First-principles data

With vdW-DF, we obtain for a neutral vacant Hf site (VHf) in Ti<sub>2</sub>Al<sub>2</sub>Hf<sub>2</sub>C<sub>5</sub> [No. 166] (33-atom cell, from the pure elements) (remark: doubtful: it includes the strain energy of another functional's geometry) a formation energy of 6.03 eV.

With HSE06, we obtain for Ag<sub>2</sub>In<sub>3</sub>Bi [No. 42] a DOS within ~0.4 eV of E<sub>F</sub> of 0.365 states/eV per atom.

Calculations on a neutral In vacancy in Ti9ZnIn2 [P4/mmm] (24-atom cell) with HSE12s yield a DOS within ~0.4 eV of E<sub>F</sub> of 0.953 states/eV per atom.

With HSE06, we obtain for Rh on the Ti site (RhTi) in ecandrewsite (zinc metatitanate) (1 in 8) a theoretical widest DOS gap near the Fermi level E<sub>F</sub> of 1.897 eV, a theoretical gap between the highest occupied and lowest unoccupied levels of 1.734 eV, a total spin magnetic moment of the cell of 1 μB and a maximum atom-resolved spin moment of 0.718 μB. In experiments on undoped ZnTiO3 (R-3), the band gap is 3.06 eV.